| Formula | Symmetry | System | Method | (110) out-of-plane strain [%] |
|---|---|---|---|---|
| tetragonal WO3 | P-421m, No. 113 | +0.5% (110) biaxial strain | HSE | -0.435 |
| tetragonal TiNbV2N4 | P4/mmm, No. 123 | +2% (110) biaxial strain | r²SCAN | -0.995 |